At the RPBE on r2SCAN geometries level, a substitutional yttrium impurity at the rhodium site in rhodium monosilicide in No. 62 (Δμi ≤ 0 and vacancy E_f ≥ 0 as the only bounds on the rich limits, no limits from other compounds) (remark: not checked against measurements; may not be converged with the cell's size) shows a solution energy (Rh-rich, Y from bulk Y) of 2.50 eV and a solution energy (Si-rich, Y from bulk Y) of 0.92 eV.
According to PBEsol on r2SCAN geometries, an extra Sc atom in porous organosilicate glass (SiCOH) with two methyl groups to three Si (charge state +1, EF at midgap, averaged over the lowest-energy site of each cell) (remark: not checked against measurements; the glass is a bond-switching model) has a solution energy (against bulk Sc) of -0.41 eV and a solution energy (against a free Sc atom) of -4.94 eV.
According to r2SCAN+rVV10 on rescaled r2SCAN geometries, the bound B–vacancy pair, with the vacancy on the Mo site, in moly disilicide in No. 139 (4 Si and 3 Mo around B, counting Mo vacancy formation relative to pure Mo, B chemical potential set by its α-rhombohedral phase) (remark: not checked against measurements; vacancy energies converge slowly with the cell's size in this crystal) has a solution energy (without zero-point energy) of 5.51 eV.
According to DD-PBE0 on r2SCAN geometries, an extra Bi atom in hydrogenated amorphous silicon nitride (SiN:H) with 20% H (charge 0, mean over cells' lowest sites) (remark: not checked against measurements; the glass is a bond-switching model) has a solution energy (against a free Bi atom) of -0.07 eV.
According to r²SCAN, Sb on N's site in V2N in P-31m (the lowest of the inequivalent sites) (remark: not checked against measurements) has a solution energy (against bulk Sb and N2) of 9.03 eV.
According to RPBE on r2SCAN geometries, interstitially incorporated Y in amorphous W₅₀Si₂₀N₃₀ (largest-void insertion with ionic relaxation, mean of the per-site values) (remark: not checked against measurements; a learned potential made the glass; an estimate, as the glass settled further at some sites) has a solution energy (against bulk Y) of -1.05 eV.
According to r²SCAN, a substitutional cadmium impurity at the titanium site in titanium disilicide in No. 70 (Δμi ≤ 0 and vacancy E_f ≥ 0 as the only bounds on the rich limits, no limits from other compounds) (remark: not checked against measurements) has a solution energy (Ti-rich, Cd from bulk Cd) of 4.25 eV and a solution energy (Si-rich, Cd from bulk Cd) of 2.66 eV.
According to optB86b-vdW on r2SCAN geometries, gallium at an interstitial site in trinickel silicide in No. 221 (remark: not checked against measurements; it pushes an atom of Si off its site) has a solution energy (against bulk Ga) of 3.16 eV.